Computed values

compound & space group & case & method & energy of substitution [eV] \\
\hline
L12 Pt3Ag & Pm-3m & Sn substituting for Ag, 1 in 8 & HSE06 & -1.89 \\
L12 PdCu3 & - & Ru substituting for Pd (Ru_Pd), 1 in 8 & optPBE-vdW & 1.73 \\
UCo3 & C2/m, no. 12 & Fe substituting for Co (Fe_Co) (site 1 of 3), 1 in 27 & r2SCAN & 0.55 \\
SrSnGeO5 & C2/c, no. 15 & In substituting for Ge (In_Ge), 1 in 4 & PBEsol & 3.48 \\